## Ir$_5$Pt$_3$ (No. 119)
r2SCAN results
formation energy: 0.1 eV/atom

## Cd$_4$PbS$_3$Se$_2$ (No. 107)
LAK results
remark: doubtful: it includes the strain energy of another functional's geometry
formation energy: -0.7 eV/atom

## Br$_5$Cs$_2$STa (No. 107)
PBEsol results
formation energy: -1.5 eV/atom

## S$_2$Se$_3$TeW$_3$ (No. 8)
rev-vdW-DF2 results
formation energy: -0.6 eV/atom

## RuCu7 (Fm-3m)
PBEsol results
formation energy: 0.2 eV/atom

## Co$_2$Cu$_2$Ni (No. 2), P-1 order with 61% unlike pairs
r2SCAN results
formation energy: 0.1 eV/atom

## B$_{12}$Nb (No. 225)
PBEsol results
formation energy: 0.0 eV/atom

## In$_3$Ni$_4$Sn$_3$ (No. 13)
N12 results
remark: doubtful: it includes the strain energy of another functional's geometry
formation energy: -0.2 eV/atom

## C12H10O2 (P21/c)
BEEF-vdW results
remark: doubtful: it includes the strain energy of another functional's geometry
formation energy: 0.0 eV/atom

## Ga$_5$InP$_3$Sb$_3$ (No. 156)
PET-OMat-S (machine-learned potential) results
formation energy: -0.2 eV/atom

## MgGeO$_3$ (magnesium metagermanate) (No. 11)
optB88-vdW results
remark: doubtful: it includes the strain energy of another functional's geometry
formation energy: -2.2 eV/atom
experiment: MgGeO3 (phase not stated): formation enthalpy -1208.3 kJ/mol (298 K)

## Cr$_5$V$_3$ (No. 123)
rMS-RPBEl results
remark: doubtful: it includes the strain energy of another functional's geometry
formation energy: 0.0 eV/atom

## Ba$_2$O$_{12}$Pd$_2$SeTe (No. 5)
r2SCAN+rVV10 results
formation energy: -1.4 eV/atom

## In4GeO3 (I4/mmm)
PBEsol results
formation energy: -0.7 eV/atom

## F$_5$Hg$_2$K (No. 71)
HSE06 results
remark: doubtful: it includes the strain energy of another functional's geometry
formation energy: -1.8 eV/atom

## GaIrLaSi (No. 63)
r2SCAN results
formation energy: -1.0 eV/atom

## B2 RuV, started as P4/mmm
mBEEF results
formation energy: -0.3 eV/atom

## Ti2Ir2Co2CdGa (P-4m2)
OFR2 results
formation energy: -0.5 eV/atom

## LiRhTlV (No. 216)
PET-OMat-S+D3(BJ) (machine-learned potential) results
formation energy: -0.1 eV/atom

## AuBr$_2$Cs$_2$I$_3$ (No. 2)
BEEF-vdW results
remark: doubtful: it includes the strain energy of another functional's geometry
formation energy: -1.1 eV/atom

## Ag$_2$LiPd$_4$ (No. 71)
r2SCAN results
formation energy: -0.2 eV/atom

## B19 IrW (No. 51)
PBEsol results
formation energy: -0.3 eV/atom

## AgPd$_4$Sn (No. 216)
PBEsol results
formation energy: -0.1 eV/atom

## Al$_2$CNTa$_4$ (No. 162)
OFR2 results
remark: doubtful: it includes the strain energy of another functional's geometry
formation energy: -0.7 eV/atom

## SeSiSn (No. 129)
PET-OMAD-S (machine-learned potential) results
formation energy: 0.0 eV/atom

## AgHgO$_2$PS$_2$ (No. 5)
MACE-MPA-0 (machine-learned potential) results
formation energy: -0.8 eV/atom

## orthorhombic Cu1 Mg1 O2 (Cmme, No. 67)
TM results
remark: doubtful: it includes the strain energy of another functional's geometry
formation energy: -1.7 eV/atom

## Al$_2$InN$_2$P (No. 156)
PBEsol results
formation energy: -0.5 eV/atom

## Fe$_{11}$Si (No. 65), spins ferromagnetic
OFR2 results
formation energy: -0.1 eV/atom

## PbSe$_5$Sr$_4$ (No. 139)
SevenNet-l3i5 (machine-learned potential) results
formation energy: -1.8 eV/atom

## CoTiVO4 (Cm)
WC results
remark: doubtful: it includes the strain energy of another functional's geometry
formation energy: -2.2 eV/atom

## VGe$_2$ (vanadium digermanide) (No. 70)
OFR2 results
formation energy: -0.1 eV/atom